DFT results

fluorinated alpha-Al₂O₃(0001), 10.2 F/nm², ligand transfer F* + SnCl4 → Cl* + SnFCl3, which hands Cl to a top Al atom (originally bonded to 2 O and 2 F), 1.37 nm² cell; HSE06-D3(BJ)//r2SCAN+rVV10 (remark: r2SCAN+rVV10 missed its lab check on barriers; a higher saddle may lie on the way; no saddle was found; the barrier from the intact adsorbed state is unknown; the starting site has a lower form); overall activation energy with desorption included, taken as the largest climb from any state to a later one: 1.13 eV
ZnF2(110), ligand transfer F* + Hacac → acac* + HF, which hands acac to a top Zn atom (originally bonded to 5 F), 1.65 nm² cell; rev-vdW-DF2//r2SCAN+rVV10 (remark: r2SCAN+rVV10 missed its lab check on barriers; a lower path may exist; the product has a lower form); overall activation energy with desorption included, taken as the largest climb from any state to a later one: 1.64 eV
(100)-oriented HfF₄ surface, ligand transfer F* + Ti(NMe2)4 → NMe2* + TiF(NMe2)3, which hands NMe2 to a top Hf atom (originally bonded to 6 F), 1.52 nm² cell; HSE06-D3(BJ)//r2SCAN+rVV10 (remark: r2SCAN+rVV10 missed its lab check on barriers; a higher saddle may lie on the way; a lower path may exist; a more strongly bound state lies off this path); overall activation energy with desorption included, taken as the largest climb from any state to a later one: 1.34 eV
(100)-oriented LiF surface, ligand transfer F* + SiI4 → I* + SiFI3, which hands I to a top Li atom (originally bonded to 5 F), 1.18 nm² cell; ωB97M-V//r2SCAN+rVV10 (remark: r2SCAN+rVV10 missed its lab check on barriers; the product has a lower form); overall activation energy with desorption included, taken as the largest climb from any state to a later one: 1.63 eV
(0001) surface of β-Si₃N₄ covered with NH₂ (6.0 nm⁻²) and NH (6.0 nm⁻²), reaction N-H* + Zr(OMe)4 → N-Zr(OMe)3* + MeOH (first ligand exchange), 1.50 nm² cell; HSE06-D3(BJ)//r2SCAN+rVV10 with a ωB97M-V cluster correction (remark: r2SCAN+rVV10 missed its lab check on barriers; the path ends above the lowest product, and the step's own rise may be far lower); effective barrier with desorption included (largest climb from any state to a later one along the reaction path): 1.35 eV
(110)-oriented CuCl surface, ligand transfer Cl* + BBr3 → Br* + BClBr2, which hands Br to a top Cu atom (originally bonded to 3 Cl), 1.60 nm² cell; HSE06-D3(BJ)//r2SCAN+rVV10 (remark: r2SCAN+rVV10 missed its lab check on barriers; includes a rearrangement after desorption; the ligand ends on another atom; the whole slab distorted, so it may not be the real surface); overall activation energy with desorption included, taken as the largest climb from any state to a later one: 0.74 eV
outward diffusion of H at the TiN(100) surface, the most weakly bound atom of an adsorbed layer of 9.8 H atoms/nm² (7 per cell), with the others left on the surface, from its most stable site 2.15 to 4.3 Å deep to that up to 2.15 Å deep; RPBE on rescaled rev-vdW-DF2 geometries (remark: not checked against measurements); Ea (overall, without ZPE): 0.40 eV
P diffusion away from the bulk at the Si-terminated PtSi(011) surface, axes b < a < c, 1.3 P atoms/nm², from its most stable site up to 2.37 Å deep to that on the surface; RPBE on rescaled rev-vdW-DF2 geometries (remark: not checked against measurements; metastable, as a structure with a displaced host atom lies over 1 eV lower; the saddle leads to a state with a displaced host atom); Ea (overall, without ZPE): 0.29 eV
diffusion of subsurface N toward the Si/Ti-terminated TiSi(210) surface, axes b < c < a, the most weakly bound atom of an adsorbed layer of 10.3 N atoms/nm² (10 per cell), with the others left on the surface, from its most stable site up to 2.15 Å deep to that on the surface; RPBE on rescaled rev-vdW-DF2 geometries (remark: not checked against measurements; the layer reconstructs the surface, and other reconstructions may be lower); Ea (overall, without ZPE): 1.76 eV
NiCl2(10-14), ligand transfer Cl* + SiI(CH3)3 → I* + SiCl(CH3)3, which hands I to a top Ni atom (originally bonded to 5 Cl), 1.44 nm² cell; RPBE//r2SCAN+rVV10 (remark: r2SCAN+rVV10 missed its lab check on barriers; includes a rearrangement after desorption); overall activation energy with desorption included, taken as the largest climb from any state to a later one: 1.33 eV
inward diffusion of H at the Al-terminated gamma-TiAl(110) surface, indices of the four-atom cell, 1.5 H atoms/nm², from its most stable site up to 2.15 Å deep to that 2.15 to 5 Å deep; rev-vdW-DF2 (remark: not checked against measurements); Ea (overall, without ZPE): 0.47 eV; ZPE correction to the activation energy: 0.06 eV; ν0(300 °C): 5.7e+12 s⁻¹
hydrogen-passivated (2×1) reconstruction of the silicon (001) surface, outside the reaction site, reaction B2H6(g) → BH3* + BH3(g) (dissociative adsorption; one BH3 stays on the Si atom) at the two atoms of one dimer (bare Si and bare Ge), 2.36 nm² cell; HSE06-D3(BJ)//r2SCAN+rVV10 (remark: r2SCAN+rVV10 missed its lab check on barriers; a lower path may exist; no saddle was found; the path ends above the lowest product, and the step's own rise may be far lower); overall reaction barrier, maximum energy rise from any state to a subsequent state, including product desorption: 1.15 eV